Computed values

[r2SCAN+rVV10] tetragonal InAlBi₂ (110) surface (I4̄2d, tetragonal), outermost layer Bi, subsurface InAl: direction-averaged surface stress (tensile positive) = 0.6 N/m
[r2SCAN+rVV10] orthorhombic HgGeS (013) surface (Pmmn, orthorhombic), outermost layer S, subsurface Hg: direction-averaged surface stress (tensile positive) = 0.2 N/m
[r²SCAN] PdAu4In2 (Cmmm), (110) surface, ending in half a plane of Au over AuIn: direction-averaged surface stress (tensile positive) = 1.2 N/m
[r²SCAN] C15 TiCr₂ (100) surface, outermost layer a half-occupied layer of Cr, subsurface Ti: direction-averaged surface stress (tensile positive) = 3.3 N/m
[r²SCAN] trigonal HfNb₂C₃ (0001) surface (P3̄m1, trigonal), outermost layer a half-occupied layer of Hf, subsurface C: direction-averaged surface stress (tensile positive) = 1.3 N/m
[r²SCAN] tetragonal YRh₂Si₂ (101) surface (I4/mmm, tetragonal), outermost layer a half-occupied layer of Y, subsurface Rh: direction-averaged surface stress (tensile positive) = 0.4 N/m
[r²SCAN] tetragonal Ba₃Ti₂S₇ (001) surface (I4/mmm, tetragonal), outermost layer S, subsurface Ba: direction-averaged surface stress (tensile positive) = 0.5 N/m
[r²SCAN] Bi2WO6 (C2/m), (010) surface, ending in Bi2WO6 over Bi2WO6: direction-averaged surface stress (tensile positive) = -0.6 N/m
[r²SCAN] trigonal Fe₂Ga₃ (0001) surface (P3̄m1, trigonal), outermost layer Ga, subsurface Fe: direction-averaged surface stress (tensile positive) = 1.8 N/m
[r²SCAN] orthorhombic Nb₃CrB₇ (100) surface (Cmcm, orthorhombic), outermost layer Nb₃CrB₇, subsurface Nb₃CrB₇: direction-averaged surface stress (tensile positive) = 2.5 N/m
[r2SCAN+rVV10] trigonal YbMg₂Sb₂ (112̄1) surface (P3̄m1, trigonal), outermost layer Mg, subsurface Sb: direction-averaged surface stress (tensile positive) = 1.0 N/m
[r2SCAN+rVV10] orthorhombic Cs₃HgBr₅ (001) surface (Pnma, orthorhombic), outermost layer Br, subsurface Cs: direction-averaged surface stress (tensile positive) = 0.1 N/m
[r²SCAN] β-tungsten diphosphide (100) surface, outermost layer a half-occupied layer of WP₂, subsurface WP₂: direction-averaged surface stress (tensile positive) = 1.8 N/m
[r2SCAN+rVV10] monoclinic antimony(III) sulfide (100) surface (C2/m, monoclinic), outermost layer S, subsurface SbS: direction-averaged surface stress (tensile positive) = 0.0 N/m
[r²SCAN] half-Heusler ErPtSb (100) surface, outermost layer a half-occupied layer of Pt, subsurface ErSb (remark: 4f levels left out): direction-averaged surface stress (tensile positive) = 0.3 N/m
[r²SCAN] trigonal SrAl₂Si₂ (101̄0) surface (P3̄m1, trigonal), outermost layer a half-occupied layer of Sr, subsurface AlSi: direction-averaged surface stress (tensile positive) = 0.2 N/m
[r²SCAN] monoclinic magnesium thiogallate (010) surface (C2/c, monoclinic), outermost layer MgGa₂S₄, subsurface 2 S: direction-averaged surface stress (tensile positive) = 0.3 N/m
[r²SCAN] rhombohedral Co₃Sn₂S₂ (101̄1) surface (R3̄m, rhombohedral), outermost layer a half-occupied layer of CoSn, subsurface S: direction-averaged surface stress (tensile positive) = 0.6 N/m
[r²SCAN] tetragonal PdPt₂ (001) surface (I4/mmm, tetragonal), outermost layer a half-occupied layer of Pd, subsurface Pt: direction-averaged surface stress (tensile positive) = 1.9 N/m
[r²SCAN] hexagonal LaNi₂Rh₃ (101̄1) surface (P6/mmm, hexagonal), outermost layer a half-occupied layer of Rh, subsurface Ni: direction-averaged surface stress (tensile positive) = 1.8 N/m
[r²SCAN] LaCu2Ge2 (I4/mmm), (001) surface, ending in half a plane of La over Ge: direction-averaged surface stress (tensile positive) = 0.8 N/m
[r²SCAN] MoSi2-type Ti₂Pd (101) surface (I4/mmm, tetragonal), outermost layer Ti, subsurface Pd: direction-averaged surface stress (tensile positive) = 3.0 N/m
[r²SCAN] ZnNi(CN)4 (P42/mcm), (100) surface, ending in half a plane of Zn over 2 N: direction-averaged surface stress (tensile positive) = -0.4 N/m
[r2SCAN+rVV10] triclinic C₄H₇N₈NaO₃ (100) surface (P1̄, triclinic), outermost layer H, subsurface HON: direction-averaged surface stress (tensile positive) = -0.1 N/m
[r²SCAN] NaCl-type lutetium monoselenide (110) surface, outermost layer a half-occupied layer of LuSe, subsurface LuSe: direction-averaged surface stress (tensile positive) = 1.3 N/m
[r²SCAN] EuRh2P2 (I4/mmm), (103) surface, ending in Rh over P: direction-averaged surface stress (tensile positive) = -0.1 N/m
[r²SCAN] trigonal Ti₃O (0001) surface (P312, trigonal), outermost layer a half-occupied layer of O, subsurface 3 Ti: direction-averaged surface stress (tensile positive) = 0.6 N/m
[r²SCAN] Ag2PdSnF8 (P-1), (100) surface, ending in Ag over F: direction-averaged surface stress (tensile positive) = 0.0 N/m
[r²SCAN] tetragonal Hf₄FeCo (110) surface (I422, tetragonal), outermost layer a half-occupied layer of Hf, subsurface Hf: direction-averaged surface stress (tensile positive) = 2.0 N/m
[r²SCAN] TmTl (Pm-3m), (111) surface, ending in half a plane of Tl over Tm: direction-averaged surface stress (tensile positive) = 1.4 N/m
[r²SCAN] tetragonal LaPd₄In₂ (001) surface (I4/mmm, tetragonal), outermost layer a half-occupied layer of In, subsurface LaPd₄: direction-averaged surface stress (tensile positive) = 0.1 N/m
[r2SCAN+rVV10] CaBi2 (Cmcm), (110) surface, ending in Ca over Bi: direction-averaged surface stress (tensile positive) = 0.5 N/m